{"compound": "alpha-Na2CO3", "system": "+4.5% (0001) biaxial strain", "method": "r2SCAN meta-GGA", "remark": "doubtful", "harmonic mean of the directional hole effective masses [m_0]": 2.399}
{"compound": "Na2PdC2 (sodium palladium carbide)", "space_group": "#164", "system": "-1% (0001) biaxial strain", "method": "GLLB-SC", "remark": "doubtful", "harmonic mean of the directional hole effective masses [m_0]": 0.781}
{"compound": "Li2NbBiO6 (lithium niobium bismuth oxide)", "space_group": "#148", "system": "under uniaxial strain of -1.5% in the [0001] direction", "method": "DFT (PBEsol)", "harmonic mean of the directional hole effective masses [m_0]": 2.014, "energy relative to the unstrained structure [meV/atom]": 1.212, "σ (uniaxial, tension positive) [GPa]": -2.117}
{"compound": "Ga2CS", "space_group": "#156", "method": "r2SCAN meta-GGA", "harmonic mean of the directional hole effective masses [m_0]": 0.351}
{"compound": "ordered SnS1.5Se0.5", "space_group": "#26", "system": "uniaxial [010] strain of +2.4%, laterally clamped", "method": "DFT-LDA", "remark": "doubtful", "harmonic mean of the directional hole effective masses [m_0]": 0.685}
{"compound": "Mg2TiSnO6 (magnesium titanium tin oxide)", "space_group": "#146", "system": "biaxially strained by -3.6% in the (10-10) plane, cell otherwise fixed", "method": "DFT (PBEsol)", "harmonic mean of the directional hole effective masses [m_0]": 1.737, "energy relative to the unstrained structure [meV/atom]": 35.26, "average in-plane stress (σ_xx + σ_yy)/2 (tensile > 0) [GPa]": -15.26}
{"compound": "ordered W0.5Mo0.5SSe", "space_group": "#187", "method": "DFT (PBE)", "harmonic mean of the directional hole effective masses [m_0]": 0.748}
{"compound": "ZrSiC2", "space_group": "#186", "method": "DFT (PBEsol)", "harmonic mean of the directional hole effective masses [m_0]": 0.203, "Hill-averaged shear modulus G_H [GPa]": 42.47, "polycrystalline Young's modulus (Hill) [GPa]": 117.4, "elastic stiffness constant C11 [GPa]": 273.1, "elastic stiffness constant C12 [GPa]": 97.74}